Ni5Ga6 (Immm), (001) surface, 5.9 Å film by vdW-DF-C09 → density of electronic states g(E) within roughly 0.2 eV on either side of the Fermi level 0.579 states/eV per atom
NiAl₂, (100) film, t_film ≈ 8 Å, surface ∥ parent {100}_tet, In replacing the outermost Al by DFT (PBEsol) (remark: doubtful) → density of electronic states g(E) within roughly 0.2 eV on either side of the Fermi level 0.368 states/eV per atom
Sc₆Au₅Ga (Cmmm, #65), (010) surface, 14.3 Å thin film by r2SCAN meta-GGA (remark: doubtful) → density of electronic states g(E) within roughly 0.2 eV on either side of the Fermi level 0.559 states/eV per atom
NbFeNi₂ (I4/mmm, #139), (100) surface, 7.2 Å thin film by HSEsol → density of electronic states g(E) within roughly 0.2 eV on either side of the Fermi level 0.430 states/eV per atom, spin polarization near the Fermi level 4.62 %, maximum spin magnetic moment on a single atom 3.387 Bohr magnetons
Mg₂Pd₄In₃ (P-3m1, #164) by HSE06 hybrid DFT → density of electronic states g(E) within roughly 0.2 eV on either side of the Fermi level 0.311 states/eV per atom
Hf5ZrRu6 (Cmmm), (010) surface, 13.6 Å film by GAM → density of electronic states g(E) within roughly 0.2 eV on either side of the Fermi level 0.521 states/eV per atom
Zr₄ZnSb (P4/mcc, #124), (101) surface, 8.6 Å thin film by r2SCAN meta-GGA → density of electronic states g(E) within roughly 0.2 eV on either side of the Fermi level 0.989 states/eV per atom
CaAuAl (P4/nmm), (100) surface, 10.7 Å film by r2SCAN+SOC → density of electronic states g(E) within roughly 0.2 eV on either side of the Fermi level 0.597 states/eV per atom
Cu₂Ge (P4/nmm, #129) by HISS → density of electronic states g(E) within roughly 0.2 eV on either side of the Fermi level 0.265 states/eV per atom
Au8Sb (I4/mmm) by r2SCAN meta-GGA → density of electronic states g(E) within roughly 0.2 eV on either side of the Fermi level 0.302 states/eV per atom
IrCu (C2/m, #12), (100) surface, 10.7 Å thin film by r2SCAN+SOC → density of electronic states g(E) within roughly 0.2 eV on either side of the Fermi level 1.104 states/eV per atom
FeCo₃Pd₂ (P-3m1, #164), (10-10) surface, 4.5 Å thin film by r2SCAN+rVV10 → density of electronic states g(E) within roughly 0.2 eV on either side of the Fermi level 0.756 states/eV per atom, spin polarization near the Fermi level -63.45 %, maximum spin magnetic moment on a single atom 3.095 Bohr magnetons
TaMoSe₄ (Pmma, #51), sheet, 4-layer by rVV10 → density of electronic states g(E) within roughly 0.2 eV on either side of the Fermi level 0.611 states/eV per atom
VCrFeSi (F-43m, #216), (110) surface, 4.0 Å thin film by DFT (PBEsol) (remark: doubtful) → density of electronic states g(E) within roughly 0.2 eV on either side of the Fermi level 0.764 states/eV per atom, spin polarization near the Fermi level -26.42 %, maximum spin magnetic moment on a single atom 2.039 Bohr magnetons
WMoIrAg (Pmm2, #25), (010) surface, 6.7 Å thin film by r2SCAN meta-GGA → density of electronic states g(E) within roughly 0.2 eV on either side of the Fermi level 0.705 states/eV per atom
Sc2Rh4ZnSn (R-3m), (10-10) surface, 5.1 Å film by vdW-DF → density of electronic states g(E) within roughly 0.2 eV on either side of the Fermi level 0.543 states/eV per atom
MoCu (P4/mmm), (101) surface, 8.7 Å film by r2SCAN+SOC → density of electronic states g(E) within roughly 0.2 eV on either side of the Fermi level 0.731 states/eV per atom
Au5Ag2Al (Pbam), (100) surface, 5.6 Å film by HSE06 hybrid DFT → density of electronic states g(E) within roughly 0.2 eV on either side of the Fermi level 0.266 states/eV per atom
Ti₄Mo₃ (Cm, #8) by r2SCAN meta-GGA → density of electronic states g(E) within roughly 0.2 eV on either side of the Fermi level 1.084 states/eV per atom
Au₃InSbBi (P2₁/m, #11), (100) surface, 14.8 Å thin film by rev-vdW-DF2 → density of electronic states g(E) within roughly 0.2 eV on either side of the Fermi level 0.401 states/eV per atom
NbPd, (100) film, thickness t ≈ 9 Å (ordered-cell indices) by r2SCAN meta-GGA → density of electronic states g(E) within roughly 0.2 eV on either side of the Fermi level 0.985 states/eV per atom
Zr2Sn (Pnma), (001) surface, 18.2 Å film by DFT-LDA → density of electronic states g(E) within roughly 0.2 eV on either side of the Fermi level 1.003 states/eV per atom
SrAu₃Sn₃ (Pmmn, #59), (001) surface, 9.5 Å thin film by DFT (PBEsol) (remark: doubtful) → density of electronic states g(E) within roughly 0.2 eV on either side of the Fermi level 0.323 states/eV per atom
Zr₃MoAl₂N₂ (P3m1, #156), (11-20) surface, 6.4 Å thin film by DFT (PBEsol) → density of electronic states g(E) within roughly 0.2 eV on either side of the Fermi level 0.649 states/eV per atom